DFT results

## low-temperature phase MnBi in P63/mmc, (21-30) surface
r2SCAN results
surface energy σ: 0.71 J/m2

## Cu₂CdGeO₄(12-1) in P2/c
r2SCAN results
surface energy σ: 0.76 J/m2

## MgTaAs₂(10-11) in P6₃/mmc
r2SCAN results
surface energy σ: 1.08 J/m2

## Li₅TaO₅(110) in C2/m
r2SCAN results
surface energy σ: 0.81 J/m2

## BaPtBi(310) in F-43m
r2SCAN+rVV10 results
remark: perhaps lowered by a distortion
surface energy σ: 0.35 J/m2

## CuAlMo2O8 in P-1, (011) surface
r2SCAN results
surface energy σ: 0.27 J/m2

## β-vanadium pentoxide(001) in P2₁/m
r2SCAN+rVV10 results
surface energy σ: 0.20 J/m2

## Cs₄In₃AlTe₈(111) in Cc
r2SCAN+rVV10 results
surface energy σ: 0.32 J/m2

## Be₂NiAl₂GeO₈(210) in P2₁/m
r2SCAN+U results
remark: may be polar
surface energy σ: 2.10 J/m2

## Li₃Ga₂N₃(0001) in R-3m
r2SCAN results
surface energy σ: 0.68 J/m2

## LaCu₃Ti₄O₁₂(211) in Im-3
r2SCAN results
surface energy σ: 1.28 J/m2

## Ba2MoO5 in Pna21, (100) surface
r2SCAN results
surface energy σ: 0.55 J/m2